DFT results

| Formula | Space group | Case | Functional | Remark | Result |
|---|---|---|---|---|---|
| monoclinic Ti2WMoSi4 | No. 6 | - | PET-MAD-S 1.6 (machine-learned potential) | doubtful: it relaxed to a cell whose proportions differ from the given one's by over 8% | isotropic shear modulus μ (Hill approximation) 101.7 GPa; VRH Young's modulus 257.4 GPa |
| Ti6CN5 | P2/m | +2.4% biaxial strain in the (001) plane | GFN1-xTB (tight binding) | - | energy difference ΔE with respect to the unstrained lattice 14.14 meV atom⁻¹; average in-plane stress (σxx + σyy)/2 (tensile > 0) 9.014 GPa |